At the r2SCAN level, tetragonal TiPd4Au4 (I4/mmm) shows a nearest-neighbour Ti–Pd distance of 2.73 Å and a nearest-neighbour Pd–Au distance of 2.78 Å.